First-principles data

According to DFT-PBEsol, CrCs4Te4 (I-42m) has a lowest optical phonon at the zone centre (negative if imaginary) of 28.77 cm⁻¹. At the r2SCAN+SOC level, the Ca2Pt2Sn(100) surface (Immm) (film 8.9 angstroms in thickness) shows a work function of 3.73 eV. According to DFT-PBEsol, AsBa2BiCd (Cmc2_1) has a volume of 34.7 Å³ per atom. According to DFT-r2SCAN, CoCu3Ni (Cm) has a net moment of 0.46 μB per atom. At the DFT-HSE06 level, Mg2YAg (Imm2) shows a density of states within about 0.4 eV of the Fermi level of 0.485 states/eV per atom. At the DFT-r2SCAN level, the Pb_As defect in AsBa2GePt6 (R-3m) (1 out of 4) shows a lattice constant a of 6.791 Å, a lattice constant c of 16.71 Å, a mean distance from the doped site to its 6 nearest neighbours of 2.609 Å and a change in volume per atom of 2.303 %. According to r2SCAN+SOC, a neutral Cu vacancy in Pd5Cu2Sb (C2/m) (32-atom cell, from the pure elements) (remark: doubtful: it includes the strain energy of another functional's geometry) has a defect formation energy of 1.07 eV. At the WC level, the Cd_Pd defect in Ge2MgPdSr (I-4m2) (1 out of 5) (remark: doubtful: it includes the strain energy of another functional's geometry) shows a substitution energy of 0.58 eV. At the DFT-r2SCAN level, the Co_Cu defect (site 2 of 2) in Cu3PSe4 (Pmn2_1) (1 out of 12) shows a net spin moment of the cell of 2 μB and a largest spin moment on one atom of 1.858 μB. At the DFT-PBEsol level, the CuOPU(100) surface (P4/nmm) (film 7.4 angstroms in thickness) shows a mean distance to the nearest neighbour of 2.223 Å, a distance between the film's outermost nuclei of 5.881 Å and a shortest distance between two atoms of 2.129 Å. According to DFT-r2SCAN, the Y_Sc defect in HfN2Sc2 (R-3m) (1 out of 14) has a substitution energy of 0.60 eV. At the OFR2 level, the Ru_Ir defect in Hf2IrNZr (Cmcm) (1 out of 6) shows a density of states within about 0.4 eV of the Fermi level of 0.523 states/eV per atom.